GaCu2BTe4 in I-42m, tetragonal, (001)-oriented surface | r²SCAN+rVV10 | γ_surf: 0.63 J/m2
Hf5C4N in Immm, orthorhombic, (010)-oriented surface | r2SCAN | γ_surf: 1.80 J/m2
ThSc7ErCa3O16 in P2_1, monoclinic, (010)-oriented surface | r2SCAN | γ_surf: 1.07 J/m2
ordered Mg0.25Cd0.5Zn0.25Te in P-4m2, tetragonal, (100)-oriented surface | r2SCAN | γ_surf: 0.30 J/m2
BiIn in P4/nmm, tetragonal, (101)-oriented surface | rev-vdW-DF2 | γ_surf: 0.42 J/m2
ZrTaCo4 in F-43m, (110) surface | r2SCAN | γ_surf: 2.57 J/m2
YAu2 in I4/mmm, (110) surface | r²SCAN+rVV10 | γ_surf: 1.24 J/m2
In4Cd7CuAg4Se15I in P1, triclinic, (-111)-oriented surface | r2SCAN | γ_surf: 0.37 J/m2
GdLi3I6 in C2/m, monoclinic, (130)-oriented surface | r2SCAN | γ_surf: 0.13 J/m2
BeAgNaSiS4 in I-4, tetragonal, (301)-oriented surface | r2SCAN | γ_surf: 0.49 J/m2
GaYCaGeO6 in P2_1, monoclinic, (010)-oriented surface | r²SCAN+rVV10 | γ_surf: 1.72 J/m2
B2 FeRh in Pm-3m, (210) surface | r2SCAN | γ_surf: 2.38 J/m2
Mo2GeC in P6_3/mmc, hexagonal, (10-10)-oriented surface | r2SCAN | γ_surf: 1.41 J/m2
VO(NO3)3 in P21/c, (100) surface | r²SCAN+rVV10 | γ_surf: 0.10 J/m2
CdLiCsSe2 in I-4m2, tetragonal, (105)-oriented surface | r²SCAN+rVV10 | γ_surf: 0.45 J/m2
Ti8La7Sb8AsO48 in P1, triclinic, (01-1)-oriented surface | r2SCAN | γ_surf: 0.99 J/m2
GaZnF5 in C2/c, monoclinic, (20-1)-oriented surface | r2SCAN | γ_surf: 0.54 J/m2
Nb3O7 in C2/m, (20-1) surface | r2SCAN | γ_surf: 0.85 J/m2
Sr2ZnTaO5F in Pc, (011) surface | r2SCAN (remark: may be polar) | γ_surf: 1.56 J/m2
In2Ti5O11 in P21/m, (100) surface | r²SCAN+U+rVV10 | γ_surf: 0.06 J/m2
LuAu7Sc6O14 in P63/m, (11-20) surface | r2SCAN | γ_surf: 0.98 J/m2
HfAs2O7 in Pa-3, (100) surface | r2SCAN | γ_surf: 0.73 J/m2
In2ZnSiP4 in Pc, monoclinic, (110)-oriented surface | r²SCAN+rVV10 | γ_surf: 0.82 J/m2
Cd2Cu6Na4As4S13 in I-42m, tetragonal, (211)-oriented surface | r2SCAN (remark: may be polar) | γ_surf: 0.40 J/m2
Al2ZnTe2Se2 in C2, monoclinic, (001)-oriented surface | r²SCAN+rVV10 | γ_surf: 0.57 J/m2
NiLuSi2 in Cmcm, orthorhombic, (001)-oriented surface, nonmagnetic calculation | r2SCAN | γ_surf: 1.52 J/m2
Au7Pd in I4/mmm, tetragonal, (001)-oriented surface | r2SCAN | γ_surf: 1.08 J/m2
Cu3MoAsSe3 in Pma2, (010) surface | r2SCAN | γ_surf: 0.68 J/m2
AlMg2CaSrLiN4 in C2/m, monoclinic, (11-2)-oriented surface | r2SCAN | γ_surf: 1.01 J/m2
Hg2Cd3SeS4 in I-4m2, (001) surface | r²SCAN+rVV10 (remark: may be polar) | γ_surf: 1.37 J/m2
TaAlSrBaO6 in P4/nmm, tetragonal, (001)-oriented surface | r2SCAN | γ_surf: 1.25 J/m2
Pt2Bi in P63/mmc, (10-11) surface | r²SCAN+rVV10 (remark: perhaps lowered by a distortion) | γ_surf: 0.48 J/m2